Simulation summary

Crystal, Symmetry, System, Method, Remark, Result
GaAl₂AsSb₂, "P3m1, trigonal", -, r²SCAN, without LO-TO splitting, maximum zone-center phonon frequency (no LO-TO splitting) 361 cm⁻¹
tungsten diphosphide (WP₂), "C2/m, monoclinic", "+3% equibiaxial strain in (100), other strain components zero", PBEsol, -, lowest zone-center optical phonon frequency (negative if imaginary) 121.5 cm⁻¹
Ta3In, P4/mmm, -, r²SCAN, -, cell length a 3.431 Å; length of lattice vector c 6.357 Å; mass per unit volume 14.59 g/cm^3; avg. NN distance r_NN 2.868 Å
BaY3Pd, Pm-3m, -, r²SCAN, -, E_form -0.23 eV atom⁻¹
Zn₃Se₂Te, "Pmm2, orthorhombic", -, PBEsol, -, m_e* 0.09 m_0
LaMgNi₂Ga₂, "P-3m1, trigonal", at p = 9 GPa, PET-OMat-S (machine-learned potential), -, lowest zone-center optical phonon frequency (negative if imaginary) 83.57 cm⁻¹
SnSiSe4, I-4, -, rev-vdW-DF2, -, theoretical electronic band gap 1.15 eV
CdZr, "P4/nmm, tetragonal", -, r²SCAN, -, E_form -0.14 eV atom⁻¹
aluminum monoxycarbide (Al₂CO), "I-42d, tetragonal", -, r²SCAN, -, m_e* 0.38 m_0
Ta₂InC, "P6₃/mmc, hexagonal", -, HSE06, -, theoretical electronic band gap 0.00 eV
InAl₂P₂Sb, "Imm2, orthorhombic", -, PBE0-1/3, -, theoretical lowest direct band-gap energy E_dir 2.096 eV
Sr₂IrRuFe₂Ge₄, "C222, orthorhombic", -, r²SCAN, -, mass per unit volume 7.691 g/cm^3; avg. NN distance r_NN 2.608 Å; cell length a 5.815 Å; b 11.13 Å; length of lattice vector c 5.811 Å; mean interatomic distance between ruthenium and its 4 nearest neighbouring atoms 2.445 Å